Simulation summary

Calculations on monoclinic PdCo2IrSi8 in P2/m with r²SCAN+rVV10 (remark: doubtful: it includes the strain energy of another functional's geometry) yield a mixing energy relative to PdCo3Si8 and PdIr3Si8 in the Cmmm structure of 11.95 meV per atom.